First-principles data

1. Si(100) 2×1 with both atoms of every dimer bearing one F, etch step (*Ge)2(*GeF)SiF + HF(g) → (*Ge)2SiF2 + *GeHF (HF breaking the Si-Ge dimer bond; Ge in place of three of the site's Si neighbours), 1.18 nm² cell: HSE06-D3(BJ)//r2SCAN+rVV10 (remark: not checked against measurements) E$_{ads}$ before reaction (negative = bound) -0.35 eV, ΔE$_{rxn}$ (separated reactants → product) -1.40 eV